First-principles data

monoclinic Si2GeO6 (C2, no. 5), gallium substituting for silicon, substituted fraction x = 1/8; GGA-PBE; net spin magnetisation per cell: 1 μ_B; largest on-site spin moment: 0.147 μ_B
trigonal Gd2O2Se (P-3m1, no. 164), fluorine substituting for oxygen, x_F = 16.7%; GGA-PBEsol; net spin magnetisation per cell: 41 μ_B; largest on-site spin moment: 6.691 μ_B